rearranged amorphous SiO2 with free OH groups after adsorption of 5.5 HCl/nm², periodic surface cell, 1.45 nm² in area | r²SCAN+rVV10 (remark: a rebuilt layer, which a real surface needn't reach; from a provisional projection; one patch of a glass that a learned potential made) | initial mean ICOHP of intact O–Si backbonds, surface O later bonded to 1 added H: -8.93 eV | average O-Si back-bond ICOHP after surface modification (unbroken bonds, surface O with 1 added H): -8.87 eV